{"compound": "α-cristobalite SiO2(101) with 4.9 single silanols per nm²", "system": "N atom (in C7H11HfN; bonded to 2 C and Hf; accepting an H bond from O) of the adsorbed product of the step O-Hf(C5H5)(NMe2)2* + H → O-Hf(C5H5)(NMe2)* + HNMe2 (earlier: HfCp(NMe2)3 binds at O-H and loses NMe2 as HNMe2), coverage 0.61 per nm²", "method": "r²SCAN ΔSCF on r²SCAN+rVV10 geometries", "remark": "not checked against measurements; the product may have lower forms", "N 1s binding energy shift vs. N bound to 2 C and Hf in HfCp(NMe2)3 vapor [eV]": -0.04, "initial-state N 1s binding-energy shift vs. N bound to 2 C and Hf in gas-phase CpHf(NMe2)3 [eV]": 0.49, "core-hole screening contribution to the N 1s BE shift (referenced to N with 2 C and one Hf as bonded neighbors in HfCp(NMe2)3 vapor) [eV]": -0.53}
{"compound": "bare Cu(111)", "system": "N atom (bonded to 2 H and C, and to Cu of the surface) of intact adsorbed aniline, coverage 1.14 per nm²", "method": "PBEsol ΔSCF on r²SCAN+rVV10 geometries", "remark": "not checked against measurements", "core-level N 1s binding-energy shift (relative to N bonded to 2 H and C in gaseous aniline, after adding the adsorbate-free surface's work function) [eV]": -0.21}
{"compound": "bare Si(100), with buckled dimers (p(2×2))", "system": "N atom (in C2H6N; bonded to 2 C, and to Si of the surface) of reacted Ta(NMe2)5 (split into C6H18N3Ta (on Si) and 2 × C2H6N (on Si)), coverage 0.85 per nm²", "method": "PBEsol ΔSCF on r²SCAN+rVV10 geometries", "remark": "not checked against measurements; other products may be lower", "core-level N 1s binding-energy shift (relative to N bonded to 2 C and Ta in gaseous Ta(NMe2)5, the mean over its unlike such atoms) [eV]": 0.46}
{"compound": "bare Ru(0001)", "system": "N atom (bonded to 2 C and Si, and to Ru of the surface; one of 3 alike) of intact adsorbed SiH(NMe2)3, coverage 0.99 per nm²", "method": "RPBE ΔSCF on r²SCAN+rVV10 geometries", "remark": "not checked against measurements; at best metastable, as a reacted form is lower", "N 1s CLS (ref.: N bonded to 2 C and Si in SiH(NMe2)3 gas, WF of adsorbate-free surface added) [eV]": 0.83}
{"compound": "Mo(110) surface with a 1/2 ML (2×1) oxygen overlayer in threefold sites", "system": "N atom (bonded to 2 C and Si) of intact adsorbed SiH3(NiPr2), at a coverage of 0.89/nm²", "method": "RPBE ΔSCF on r²SCAN+rVV10 geometries", "remark": "not checked against measurements; at best metastable, as a reacted form is lower; the hole is probably overscreened in this small cell", "N 1s CLS (reference: N bonded to 2 C and Si in SiH3(NiPr2) gas, WF of the adsorbate-free surface added) [eV]": -0.36}
{"compound": "Si3N4 on GaN(1-100)", "system": "N atom (bonded to 1 H at 1.02 Å and 2 Si at 1.69 to 1.71 Å; 5.0 Å into the amorphous Si3N4 from the interface) in a stack", "method": "PBEsol ΔSCF on HSE06 geometries", "remark": "atoms' shifts narrowly missed their lab check; one small model of the interface; includes this model's interface dipole", "EB − ⟨EB⟩ for N 1s (average taken inside the GaN) [eV]": 0.03, "initial-state N 1s CLS (vs. GaN interior average) [eV]": -1.18, "N 1s final-state shift vs. the mean BE inside the GaN layer [eV]": 1.21}
{"compound": "β-Si3N4", "system": "Au interstitial, charge +1, atom: N with 3 Si at 1.77 to 1.78 Å and 1 Au at 2.37 Å, 2.4 Å from the defect", "method": "HSE06 ΔSCF on r²SCAN geometries", "remark": "such values missed their lab check", "N 1s XPS chemical shift vs. the equivalent site in the defect-free crystal [eV]": 0.95, "N 1s XPS chemical shift vs. the mean of all nitrogen sites in the defect-free crystal [eV]": 1.05}
{"compound": "uncovered (111) face of iridium", "system": "N atom (bonded to 2 C and Ta; N-C 1.45 to 1.47 Å, N-Ta 2.06 Å) of intact adsorbed Ta(NMe2)5, at a coverage of 0.98/nm²", "method": "PBEsol ΔSCF on r²SCAN+rVV10 geometries", "remark": "not checked against measurements; partly dissociated, with a bond stretched by over 18%", "core-level N 1s binding-energy shift (relative to N bonded to 2 C and Ta in gaseous Ta(NMe2)5, 1.44, 1.45 and 2.03 Å from its heavy neighbours, after adding the adsorbate-free surface's work function) [eV]": 0.66}
{"compound": "surface-hydroxylated m-HfO2(-111) (2.3 OH_t and 2.3 OH_br per nm²)", "system": "N atom (in C9H17HfN2O3; bonded to 2 C and Hf, and to Hf of the surface; one of 2 alike) of the adsorbed product of the step O-Hf(C5H5)(NMe2)2* + O3 → O-Hf(NMe2)2(C5H5O3)* (earlier: HfCp(NMe2)3 binds at O-H and loses NMe2 as HNMe2), at a coverage of 0.76/nm²", "method": "PBEsol ΔSCF on r²SCAN+rVV10 geometries", "remark": "not checked against measurements; the product may have lower forms", "N 1s binding energy shift vs. N bound to 2 C and Hf in HfCp(NMe2)3 vapor [eV]": 0.00}
{"compound": "bare NiSi(010), in the setting Pnma, whose b is the shortest axis", "system": "N atom (bonded to O, and to Si and Ni of the surface) of intact adsorbed NO, coverage 0.89 per nm²", "method": "PBEsol ΔSCF on r²SCAN+rVV10 geometries", "remark": "not checked against measurements; the thin slab distorts; the surface is metastable, as it has a lower form; at best metastable, as a reacted form is lower", "N 1s chemical shift from nitrogen bonded to 3 H in the free NH3 molecule, vacuum-referenced by adding the adsorbate-free surface's work function [eV]": -2.60}
{"compound": "TiSi2(001) (Strukturbericht C54, clean surface)", "system": "N atom (bonded to 2 C and Hf; one of 2 alike) of intact adsorbed Hf(NMe2)4, at a coverage of 0.64/nm²", "method": "PBEsol ΔSCF on r²SCAN+rVV10 geometries", "remark": "not checked against measurements; the thin slab distorts; the surface is metastable, as it has a lower form", "work-function-corrected N 1s BE shift (adsorbate-free surface Φ added) relative to N bonded to 2 C and Hf in gas-phase TDMAHf [eV]": -0.90}
{"compound": "amorphous Al2O3 surface with F at an areal density of 7.2 atoms/nm²", "system": "N atom (bonded to 2 C and Si; one of 2 alike) of intact adsorbed SiH(NMe2)3, at a coverage of 0.90/nm²", "method": "r²SCAN ΔSCF on r²SCAN+rVV10 geometries", "remark": "not checked against measurements; one small patch, and a learned potential made the glass; the surface is metastable, as it has a lower form", "N 1s CLS (ref.: N bonded to 2 C and Si in SiH(NMe2)3 gas) [eV]": 1.23, "initial-state term of the nitrogen 1s core-level shift (CLS), taking nitrogen bonded to 2 C and Si in an isolated SiH[N(CH₃)₂]₃ molecule as zero [eV]": 1.92, "final-state (screening) part of the N 1s shift (relative to N bonded to 2 C and Si in gaseous SiH(NMe2)3) [eV]": -0.69}
{"compound": "clean TiN(100) surface", "system": "N atom (in C6H18N3Sn; bonded to 2 C and Sn) of reacted Sn(NMe2)4 (split into C6H18N3Sn (on Ti) and C2H6N (on Ti)), at a coverage of 0.86/nm²", "method": "r²SCAN ΔSCF on r²SCAN+rVV10 geometries", "remark": "not checked against measurements; other products may be lower; the hole is probably overscreened in this small cell; a charge-transfer final state, so the main line may lie higher", "N 1s core-electron binding energy shift (ΔCEBE) relative to N attached to 2 C and one Sn in gaseous TDMASn, corrected by adding the work function of the surface without adsorbates [eV]": -2.14, "final-state (screening) part of the N 1s shift (relative to N bonded to 2 C and Sn in gaseous Sn(NMe2)4, after adding the adsorbate-free surface's work function) [eV]": -1.42}
{"compound": "clean CoSi2(111) with the surface stacking sequence Si/Co/Si", "system": "N atom (bonded to 2 C and Si, and to Si of the surface; one of 2 alike) of intact adsorbed SiH(NMe2)3, at a coverage of 0.91/nm²", "method": "r²SCAN ΔSCF on r²SCAN+rVV10 geometries", "remark": "not checked against measurements; at best metastable, as a reacted form is lower; the hole is probably overscreened in this small cell", "N 1s CLS (ref.: N bonded to 2 C and Si in SiH(NMe2)3 gas, WF of adsorbate-free surface added) [eV]": 1.70, "final-state (screening) part of the N 1s shift (relative to N bonded to 2 C and Si in gaseous SiH(NMe2)3, after adding the adsorbate-free surface's work function) [eV]": -2.52}
{"compound": "amorphous InGaZnO4 with 6.9 OH per nm²", "system": "N atom (bonded to 3 Si; accepting an H bond from O) of intact adsorbed trisilylamine, coverage 0.86 per nm²", "method": "r²SCAN ΔSCF on r²SCAN+rVV10 geometries", "remark": "not checked against measurements; one small patch, and a learned potential made the glass; the surface is metastable, as it has a lower form; at best metastable, as a reacted form is lower", "N 1s BE shift from N with 3 bonded Si neighbors in SiH3(NSi2H6) vapor [eV]": -1.67, "N 1s XPS shift due to initial-state effects, relative to N with 3 bonded Si neighbors in SiH3(NSi2H6) vapor [eV]": -0.44, "electronic relaxation part of the nitrogen 1s XPS shift, referenced to N attached to 3 Si in SiH3(NSi2H6) vapour [eV]": -1.23}
{"compound": "SiO2/Si3N4 (model 2)", "system": "N atom (bonded to 1 N at 1.55 Å and 2 Si at 1.69 to 1.78 Å; 0.0 Å from the defect's centre; 5.3 Å into the amorphous Si3N4 from the interface) at an N dangling bond (backed by two Si) (charge +1; 5.3 Å into the amorphous Si3N4 from the interface) in a stack", "method": "HSE06 ΔSCF", "remark": "atoms' shifts narrowly missed their lab check; one small model of the interface", "ΔBE(N 1s) vs. the interior mean of defect-free amorphous Si3N4 [eV]": 2.19}